Formula  Case  Theory  Remark  Result
the reaction Mo(CH2CHCH2)Cp(CO)2* → Mo(cyclo[CCHCHCHCH])(CH2CHCH2)(CO)2* + H* on Mo(321) precovered with 10.8 O per nm²  1.67 nm² cell  rev-vdW-DF2  this method missed its lab check on clean surfaces' barriers; an adsorbed state may be short-lived; it may split as it lands; the barrier may be far too high, as the path may not begin at the reactant's lowest pose  E$_a$ from the adsorbed reactant 0.89 eV
RuO(CH$_2$CHCHCH$_2$)* → Ru(CH$_2$CHCHCH$_2$)* + O* on Ru(10$\bar{1}$5) precovered with 8.9 O/nm²  surface cell area 1.35 nm²  optB88-vdW//rev-vdW-DF2  the same calculation in rev-vdW-DF2 missed its lab check on clean surfaces' barriers; the layer rearranges into a higher form than its reference, and a lower one may exist; the search may have missed a lower arrangement of the layer  E$_a$ from the adsorbed reactant 1.24 eV; reverse activation energy relative to the separately adsorbed products 1.35 eV
reaction Rh(acac)(cod)* → Rh(CH3C(O)CHC(CH2)O)(cod)* + H* on Rh(211) precovered with 7.3 CO per nm²  1.78 nm² cell, acac: acetylacetonate, cod: 1,5-cyclooctadiene  rev-vdW-DF2  this method missed its lab check on clean surfaces' barriers; the barrier may be too high, as the path starts above the reactants' lowest state  E$_a$ from the adsorbed reactant 0.75 eV; E$_{TS}$ relative to the gas-phase reactant -1.28 eV; change in apparent activation energy relative to the clean surface, both measured from the gas phase 1.83 eV
reaction Ir(EtCp)(chd)* → Ir(EtCp)* + chd* on Ir(211) precovered with 7.7 CO per nm²  1.82 nm² cell, chd: 1,3-cyclohexadiene  r2SCAN+rVV10//rev-vdW-DF2  the same calculation in rev-vdW-DF2 missed its lab check on clean surfaces' barriers; an adsorbate's ring lies on the surface, and has nearly left its metal; the barrier may be far too high, as the path may not begin at the reactant's lowest pose; the saddle has no imaginary mode on a rigid slab  E$_a$ from the adsorbed reactant 1.71 eV